| Compound | Space group | System | Method | Remark | Result |
|---|---|---|---|---|---|
| hexagonal Hf3Zr3AuSb2 | P-62m, No. 189 | - | GGA-PBEsol | - | lowest Γ-point phonon frequency excluding acoustic modes (imaginary reported as negative) 85.68 1/cm |
| CaIn3Bi2 | C2/c | (110) surface, 11.2 Å film | HSE | - | theoretical VBM–CBM gap 0.00 eV |
| Sn3Ge7Si2 | Cm | As substituting for Ge (site 3 of 7), 1 in 21 | r²SCAN+rVV10 | doubtful: it includes the strain energy of another functional's geometry | substitutional energy 0.49 eV |
| Hf2AgCu | P4mm | (110) surface, 9.4 Å film | GGA-PBEsol | - | DOS within ~0.2 eV of E_F 0.626 states/eV per atom |